Calculated properties

| Compound | Symmetry | Case | Theory | Result |
|---|---|---|---|---|
| ordered Zr0.5Ti0.5N | C2/m | - | DFT (LDA) | atomic volume 10.5 A^3/atom |
| chalcopyrite ZnGeAs2 | I-42d | -3% uniaxial strain along [001], other dimensions held | DFT-PBE | mean NN distance 2.457 Å; shortest As–neighbor distance in the first coordination shell 2.456 Å; distance from arsenic to the furthest atom in its first coordination sphere 2.459 Å |
| SnMoS4 | P-6m2 | -2% isotropic strain within the (0001) plane | B3LYP | theoretical lowest direct bandgap 2.409 eV |
| WMoP2I2 | Pmc21 | - | DFT-r2SCAN | theoretical energy band gap 0.00 eV |